DFT results

| compound | space group | functional | remark | net moment [μB per atom] |
|---|---|---|---|---|
| SrCuO$_{2}$ | P6/mmm | r²SCAN | the magnetic order is undecided | 0.08 |
| KNiCoSe$_{2}$ | C222 | r²SCAN | - | 0.00 |
| CaAl$_{4}$As$_{4}$S | R$\bar{3}$m | r²SCAN | - | 0.00 |
| FeNb$_{3}$Se$_{8}$ | P$\bar{3}$m1 | r²SCAN+rVV10 | - | 0.00 |
| BaSrRuNbO$_{6}$ | F$\bar{4}$3m | r²SCAN | - | 0.10 |
| Sn$_{6}$Ge | P4/mmm | r²SCAN | - | 0.00 |
| Cr$_{2}$SiOSe$_{4}$ | P$\bar{1}$ | r²SCAN+rVV10 | the magnetic order is undecided | 0.75 |
| BaTi$_{2}$O$_{4}$ | P$\bar{1}$ | r²SCAN+U | - | 0.00 |
| orthorhombic dicobalt phosphide | - | PBEsol | - | 0.00 |
| CaInO(AsO$_{4}$) | P2$_{1}$/c | r²SCAN+U+rVV10 | - | 0.00 |
| SrSn$_{2}$Se$_{5}$ | P2$_{1}$/m | r²SCAN | - | 0.00 |
| GdBrCl | Pm | r²SCAN+rVV10 | - | 0.00 |